Calculated properties

* LaY2IrO7 (Cmcm): r2SCAN meta-GGA atomic volume 13 Å3/atom
* Ag2HgSnSe4 (Pmn21), Sb substituting for Ag, 1 in 8: DFT-LDA (remark: doubtful: it includes the strain energy of another functional's geometry) ΔE_sub 1.0 eV
* TaCoNi (I4mm), (100) surface, 6.2 Å film: PBEsol+DMFT calculated band gap 0.0 eV
* Heusler AlCo2Ti (No. 225): PBEsol+DMFT maximum long-time d-shell magnetic moment in the paramagnetic phase 0.341 μB, highest instantaneous on-site magnetic moment of the d electrons 1.582 μB
* AlRu3Ti2 (110) (No. 123), 8.6 Å film: DFT-LDA mean density of states in a window of roughly ±0.2 eV centred on EF 0.726 states/eV per atom
* LaTaO4 (lanthanum orthotantalate) (No. 88), (101) face, 9.7 Å film: HSE06 hybrid DFT (remark: doubtful: it includes the strain energy of another functional's geometry) surface energy γ 0.9 J m-2
* TiV3C2P2 (P3m1), neutral P vacancy (next to 3 Ti and 3 V), 32-atom cell, from the pure elements: r2SCAN+D3(BJ) E_form 2.8 eV
* In6NiRh5 (001) (No. 10), 13.7 Å film: HSE06 hybrid DFT mean density of states in a window of roughly ±0.2 eV centred on EF 0.301 states/eV per atom
* Ba2NaO6I (No. 139), sulfur incorporated on the oxygen sublattice, 1 in 18: MS0 (remark: doubtful: it includes the strain energy of another functional's geometry) ΔE_sub 3.2 eV
* AlBa2 (No. 189): MACE-MPA-0 (machine-learned potential) bulk modulus B 18 GPa
* ZnCd2Te3 (010) (No. 9), 6.7 Å film: WC ionization potential 5.3 eV
* Al2AgMgSr (No. 44): PET-OMat-S (machine-learned potential) bulk modulus B 46 GPa
* W5S7Se3 (Cm), sheet, 1 layer: rVV10 cleavage energy Ecl 0.5 J m-2
* Pd2LaBaSb2 (No. 164), bismuth incorporated on the antimony sublattice, 1 in 8: PET-OMat-S (machine-learned potential) ΔE_sub 0.6 eV
* Y5AsSb4 (100) (No. 139), 8.6 Å film: HSE06 hybrid DFT mean density of states in a window of roughly ±0.2 eV centred on EF 0.096 states/eV per atom
* CuSc3 (No. 62), lithium incorporated on the copper sublattice, 1 in 8: SevenNet-l3i5 (machine-learned potential) ΔE_sub 1.3 eV
* MnCd4S4Se (100) (No. 82), 4.6 Å film: GGA-PBEsol E_vac − E_CBM 4.9 eV
* SnAuPd5Cu (No. 38): DFT-LDA (remark: doubtful: it includes the strain energy of another functional's geometry) E_f -0.2 eV per atom
* MoWS3Se (No. 26), freestanding sheet, 2 layers: r2SCAN+D3(BJ)-ATM calculated band gap 1.2 eV
* RbCoF3 (rubidium cobalt trifluoride) (No. 123): GGA-PBEsol mean density of states in a window of roughly ±0.4 eV centred on EF 0.701 states/eV per atom, maximum local spin moment 2.592 μB [experiment: RbCoF3 (phase not stated): ordered moment 3 μB (for Co, 4.2 K)]
* In2CdS2Se2 (No. 5), chlorine incorporated on the sulfur sublattice, 1 in 10: HSE06 hybrid DFT calculated largest energy gap near the Fermi level 2.026 eV, calculated energy separation between the highest filled and lowest empty states 0.000 eV [experiment: undoped In2CdS2Se2 (phase not stated): band gap 1.95 eV (298 K)]
* ullmannite-type BiIrTe (001), 13.0 Å film: r2SCAN meta-GGA E_vac − E_CBM 4.4 eV
* AlTa2HfC2 (No. 194): r2SCAN meta-GGA E_f -0.8 eV per atom
* FeYGe (No. 139): GGA-PBEsol C13 64.68 GPa, C33 139.8 GPa, C44 44.12 GPa, maximum local spin moment 0.343 μB, Hill-averaged Poisson ratio 0.246, vL (polycrystal) 5.123 km s⁻¹